Simulation summary

DFT-r2SCAN gives Bi1 Fe3 Li4 O8 [No. 166] a net magnetic moment μ of 0.31 Bohr magnetons per atom. DFT-PBE gives Ba2 O6 Sn1 Ti1 [No. 123] an average volume per atom of 13.9 A^3/atom. rSCAN predicts that F1 Mg2 Mo1 N2 [No. 187] has a computed E$_{gap}$ of 0.00 eV. DFT-PBEsol gives As1 Ga3 P2 [No. 156] (remark: doubtful) an effective mass of electrons of 0.09 m_0. DFT-PBEsol predicts that Sc2AlN3 [Immm] has a G$_{H}$ of 159.3 GPa and a VRH Young's modulus of 385.7 GPa. rev-vdW-DF2 gives LiOH [P4/nmm] a reciprocal of the direction-averaged inverse hole effective mass of 1.867 m_0. AM05 predicts that paraelectric lithium niobate [No. 167] (+1% biaxial strain in the (0001) plane, other dimensions held) has a computed smallest valence-to-conduction band gap at the same k-point of 2.470 eV. Measurements on unstrained LiNbO3 (R3c) find a smallest direct gap of 4.3 eV (single crystal, 298 K, direct transition). DFT-PBEsol gives C1 N1 Nb1 Ta1 [No. 123] an average volume per atom of 10.7 A^3/atom.